First-principles data

PBEsol gives ordered In1.5Al1.5N2P (Cm) an average distance from the In site to its first coordination shell of 2.286 Å.

PBEsol gives In4NP2As (Amm2) (external pressure of 8 GPa) (remark: doubtful: the result may have an error that comes from the set-up or the analysis) an average distance from the In site to its first coordination shell of 2.326 Å.

PBE predicts that InBP2 (C2/m) (remark: doubtful: the result may have an error that comes from the set-up or the analysis) has an average distance from the In site to its first coordination shell of 2.407 Å.

PBE+D3(BJ) gives InB5N3Sb3 (C2) an average distance from the In site to its first coordination shell of 2.253 Å.

r2SCAN gives In3ScO6 (Cm) an average distance from the In site to its first coordination shell of 2.164 Å.

PBE gives Al4In4N5P3 (Pm) an average distance from the In site to its first coordination shell of 2.237 Å.

rev-vdW-DF2 predicts that In3AlB2N6 (Cm) has an average distance from the In site to its first coordination shell of 2.174 Å.

r2SCAN gives InScYN3 (Pm) an average distance from the In site to its first coordination shell of 2.362 Å.

PBE predicts that InScO3 (Cm) has an average distance from the In site to its first coordination shell of 2.185 Å.